## rhombohedral AlCu(11-20) slab in R-3m, 4.1 Å film
LDA results
remark: doubtful
DOS within ~0.2 eV of EF: 0.607 states/eV per atom